Calculated properties

## PtNi4 (I4/m), -1.5% axial strain in the [110] direction
DFT-PBEsol results
volume per atom: 11 Å³/atom

## TaRh2Al (I4/mmm)
DFT-PBEsol results
volume per atom: 15 Å³/atom

## La2AsSe (P4/mmm)
DFT-PBEsol results
volume per atom: 28 Å³/atom

## Ga3AlPN3 (Pm)
DFT-r2SCAN results
volume per atom: 13 Å³/atom

## Cd2ZnTe3 (Imm2)
DFT-r2SCAN results
volume per atom: 33 Å³/atom

## Mg2OS (Pmmn)
SevenNet-0 (machine-learned potential) results
volume per atom: 15 Å³/atom

## TaNb6Zn (Pm-3)
DFT-HSE06 results
volume per atom: 18 Å³/atom

## Ca2ScNbO6 (Fm-3m)
DFT-HSE06 results
volume per atom: 13 Å³/atom

## Al2Te3 (Imm2)
DFT-PBEsol results
volume per atom: 31 Å³/atom

## HfSiC2 (P3m1), +0.5% axial strain in the [0001] direction
DFT-r2SCAN results
volume per atom: 13 Å³/atom

## Zn2SnTe2Se2 (P2), pressure: 6 GPa
HISS results
volume per atom: 26 Å³/atom

## CNH6F (R3m)
PBEsol+D3(BJ) results
volume per atom: 8 Å³/atom